DFT results

HISS predicts that O-site Cl in amorphous In-Ga mixed oxide ([In]:[Ga] = 1:2) (O site originally coordinated by two Ga (1.94, 1.97 Å) and one In (2.19 Å), Fermi level at the CBM, referenced to ½Cl2 and ½O2) (remark: a learned potential made the glass; not checked against measurements; one site in one model; includes a lasting rearrangement of the glass) has a formation energy (charge -1) of 2.42 eV.

rev-vdW-DF2 gives SiH3 on the Ni/Si-terminated (111) facet of NiSi after preadsorption of 1.9 Cp rings per nm² (simulation cell of 1.54 nm² in the surface plane) (remark: this method missed its lab check on clean surfaces) a formation energy (against SiH4(g) and H2(g)) of -0.90 eV.

rev-vdW-DF2 gives Ir(CH3C(O)CHC(CH2)O)(acac)2 adsorbed on Al/Ir-terminated IrAl(110) (acac: acetylacetonate) (remark: this method missed its lab check) a formation energy (against Ir(s), CH4(g), H2O(g) and H2(g)) of 14.91 eV.

rev-vdW-DF2 gives adsorbed SiF2CH3 on Si-terminated tetragonal WSi2(112) (remark: this method missed its lab check) a formation energy (against CH4(g), SiH4(g), HF(g) and H2(g)) of -3.23 eV.

HSE06 (relaxed in HSE06) gives interstitial chlorine in amorphous indium zinc oxide (In:Zn = 1:2) (at a site where it rests at charge -1 as a chloride ion, with Cl bonded to Zn at 2.47 Å, Zn at 2.50 Å, Zn at 2.61 Å, In at 2.65 Å, Fermi level at the conduction band minimum, against ½Cl2) (remark: a learned potential made the glass; not checked against measurements; one site in one model) a formation energy (charge -1) of -1.04 eV.

r²SCAN predicts that an interstitially incorporated N2 molecule in amorphous indium-zinc oxide (In:Zn molar ratio of 1:3) (at a site beside a void where it rests at charge 0 as an N2 molecule, with N bonded to Zn at 2.23 Å, and N bonded to Zn at 2.38 Å, Fermi level at the conduction band minimum, against N2 gas) (remark: a learned potential made the glass; not checked against measurements; without dispersion; one site in one model) has a formation energy (charge 0) of 2.43 eV.

r2SCAN+rVV10//rev-vdW-DF2 predicts that NH/Ir(211) with 9.1 NH nm⁻² preadsorbed (simulation cell of 1.09 nm² in the surface plane) (remark: the same calculation in rev-vdW-DF2 missed its lab check on clean surfaces) has a formation energy (against NH3(g) and H2(g)) of 0.78 eV and a change in adsorption energy from the clean surface (positive if weaker) of 1.23 eV.

r2SCAN+rVV10//rev-vdW-DF2 gives Co(CH3NC(CH2)NCH3) adsorbed on Si-terminated CoSi2(111) (remark: the same calculation in rev-vdW-DF2 missed its lab check) a formation energy (against Co(s), CH4(g), NH3(g) and H2(g)) of 4.23 eV.

r2SCAN+rVV10//rev-vdW-DF2 predicts that Mo(110) with adsorbed MoHI3 (remark: the same calculation in rev-vdW-DF2 missed its lab check; some starts fell apart, so it may be short-lived) has a formation energy (against Mo(s), HI(g) and H2(g)) of -7.54 eV.

rev-vdW-DF2 gives CHOH on Si-terminated RhSi(011) (MnP prototype, axes b < a < c) (remark: this method missed its lab check) a formation energy (against CH4(g), H2O(g) and H2(g)) of 1.52 eV.

r2SCAN+rVV10//rev-vdW-DF2 predicts that adsorbed SiHI2 on Si-terminated C54-TiSi2(111) (remark: the same calculation in rev-vdW-DF2 missed its lab check) has a formation energy (against HI(g), SiH4(g) and H2(g)) of -2.45 eV.

RPBE//rev-vdW-DF2 predicts that SiI2OH adsorbed on the Si-terminated (10-11) surface of hexagonal MoSi2 (remark: the same calculation in rev-vdW-DF2 missed its lab check) has a formation energy (against H2O(g), SiH4(g), HI(g) and H2(g)) of -2.14 eV.